NbFeB2 (niobium iron boride) (space group #62)
functional: r2SCAN
density: 7.22 g/cm3
formation energy with respect to competing phases: 12 meV per atom
cohesive energy Ec: 6.46 eV per atom
total density of states (TDOS) at EF: 0.21 per eV per atom

RuIrTeO6 (space group #14)
functional: r²SCAN+rVV10
density: 8.09 g/cm3
formation energy with respect to competing phases: 21 meV per atom
cohesive energy Ec: 4.87 eV per atom
total density of states (TDOS) at EF: 0.16 per eV per atom

CoZnPF (space group #14)
functional: r²SCAN+rVV10
density: 6.07 g/cm3
formation energy with respect to competing phases: 52 meV per atom
cohesive energy Ec: 3.97 eV per atom
total density of states (TDOS) at EF: 0.19 per eV per atom

Sr3BiMnFeSb2O12 (space group #9)
functional: r2SCAN
density: 6.51 g/cm3
formation energy with respect to competing phases: 45 meV per atom
cohesive energy Ec: 4.90 eV per atom

ScSi3 (scandium silicide) (space group #74)
functional: r2SCAN
density: 2.98 g/cm3
formation energy with respect to competing phases: 216 meV per atom
cohesive energy Ec: 4.73 eV per atom
total density of states (TDOS) at EF: 0.41 per eV per atom

Mo2ReO8 (molybdenum rhenium oxide) (space group #12)
functional: r²SCAN+U
density: 5.02 g/cm3
formation energy with respect to competing phases: 105 meV per atom

MnFe6(PO4)8 (space group #6)
functional: r²SCAN+U
density: 3.53 g/cm3
total density of states (TDOS) at EF: 0.096 per eV per atom

CsCl-type MnZn
functional: r2SCAN
density: 7.09 g/cm3
cohesive energy Ec: 2.46 eV per atom
total density of states (TDOS) at EF: 0.375 per eV per atom

YAgO2 (space group P63/mmc)
functional: r2SCAN
density: 5.76 g/cm3
formation energy with respect to competing phases: -6 meV per atom
cohesive energy Ec: 5.65 eV per atom

LaMn2SiC (space group #63)
functional: r2SCAN
density: 6.00 g/cm3
cohesive energy Ec: 4.93 eV per atom
total density of states (TDOS) at EF: 0.401 per eV per atom

Al2SiO5 (space group #136)
functional: r2SCAN
density: 2.47 g/cm3
formation energy with respect to competing phases: 232 meV per atom
cohesive energy Ec: 6.23 eV per atom
measured: Al2SiO5 (γ): density = 3.18 g/cm³

intermetallic YPd4Ga3 (space group #146)
functional: r2SCAN
density: 9.18 g/cm3
formation energy with respect to competing phases: 78 meV per atom
cohesive energy Ec: 4.36 eV per atom
total density of states (TDOS) at EF: 0.27 per eV per atom

Ba3ScInN4 (barium scandium indium nitride) (space group #15)
functional: r²SCAN+rVV10
density: 4.93 g/cm3
formation energy with respect to competing phases: 110 meV per atom
cohesive energy Ec: 4.58 eV per atom
total density of states (TDOS) at EF: 0.31 per eV per atom

HgGaTe2 (mercury gallium telluride) (space group #166)
functional: r2SCAN
density: 8.20 g/cm3
formation energy with respect to competing phases: 151 meV per atom
cohesive energy Ec: 2.14 eV per atom
total density of states (TDOS) at EF: 0.20 per eV per atom
measured: HgGaTe2 (tetragonal): density = 7.3 g/cm³

InNb3O6 (indium niobium oxide) (space group #1)
functional: r2SCAN
density: 5.89 g/cm3
formation energy with respect to competing phases: 121 meV per atom
cohesive energy Ec: 6.27 eV per atom

MoO (molybdenum oxide) (space group #141)
functional: r2SCAN
density: 7.65 g/cm3
formation energy with respect to competing phases: 96 meV per atom
cohesive energy Ec: 5.72 eV per atom
total density of states (TDOS) at EF: 0.25 per eV per atom

Th3Mn9Fe2B4 (thorium manganese iron boride) (space group #191)
functional: r2SCAN
density: 8.85 g/cm3
formation energy with respect to competing phases: 66 meV per atom
cohesive energy Ec: 4.64 eV per atom
total density of states (TDOS) at EF: 0.73 per eV per atom

Ga2Ge7 (gallium germanide) (space group #164)
functional: r2SCAN
density: 5.22 g/cm3
formation energy with respect to competing phases: 79 meV per atom
cohesive energy Ec: 3.57 eV per atom
total density of states (TDOS) at EF: 0.12 per eV per atom

Ba4CaGe (barium calcium germanide) (space group #11)
functional: r2SCAN
density: 3.66 g/cm3
cohesive energy Ec: 2.72 eV per atom
total density of states (TDOS) at EF: 0.57 per eV per atom

TiTa3N6 (titanium tantalum nitride) (space group #193)
functional: r2SCAN
density: 9.47 g/cm3
formation energy with respect to competing phases: 434 meV per atom
cohesive energy Ec: 6.70 eV per atom
total density of states (TDOS) at EF: 0.35 per eV per atom

CuWF8 (space group C2/c)
functional: r²SCAN+rVV10
density: 5.46 g/cm3
formation energy with respect to competing phases: 106 meV per atom
cohesive energy Ec: 4.45 eV per atom

intermetallic NiPd2Cu (space group #123)
functional: PBEsol
density: 10.87 g/cm3
formation energy with respect to competing phases: 41 meV per atom
total density of states (TDOS) at EF: 0.92 per eV per atom

1T-NbTe2 (space group P-3m1), no spin
functional: r²SCAN+rVV10
density: 7.11 g/cm3
total density of states (TDOS) at EF: 0.654 per eV per atom
measured: NbTe2 (C2/m): density = 7.6 g/cm³

MgZn12Sc11O12 (magnesium zinc scandium oxide) (space group #2), NSP calculation
functional: r2SCAN
density: 4.94 g/cm3
cohesive energy Ec: 4.92 eV per atom
total density of states (TDOS) at EF: 0.21 per eV per atom